First-principles data

DFT (LDA) predicts that HfFe4Zr (F-43m) (-1% uniaxial strain along [001]) has an electronic DOS in a window of about ±0.2 eV centered on the Fermi energy of 1.383 states/eV per atom, a spin polarisation in the vicinity of the Fermi level of -22.85 % and a largest local spin magnetic moment μ_spin of 1.098 μB.
DFT-r2SCAN predicts that SrB₂S₄ (I4/m) has a ΔHf of -1.1 eV atom⁻¹.
MACE-MPA-0 (machine-learned potential) gives InRh₂Ta₂ (I4/mmm) a Voigt–Reuss–Hill shear modulus of 44.13 GPa, an E_Hill of 119.0 GPa, an elastic stiffness constant C11 of 217.4 GPa, an elastic stiffness constant C12 of 129.5 GPa, an elastic stiffness constant C13 of 97.97 GPa and an elastic stiffness constant C33 of 140.3 GPa.
DFT-r2SCAN predicts that AgCd2AlS4 (I-42m) has an average electron effective mass of 0.20 m₀.
DFT-HSE06 gives Rb₂TeAt₆ (I4/m) a calculated VBM–CBM gap of 1.7 eV.
DFT (LDA) gives Al₅Cu₂Ag₂Co (Cm) an electronic DOS in a window of about ±0.2 eV centered on the Fermi energy of 0.302 states/eV per atom.
DFT-PBEsol gives AlTiBr₆ (R-3) (remark: without LO-TO splitting) a highest-frequency Γ mode without LO–TO splitting of 284 cm-1.
HSE06+D3 predicts that TiHf₂S₄Se₂ (P3m1) has a cell length a of 3.591 angstrom, a lattice parameter c of 18.21 angstrom, a density ρ of 5.640 g/cc and an average nearest-neighbor distance ⟨dNN⟩ of 2.523 angstrom.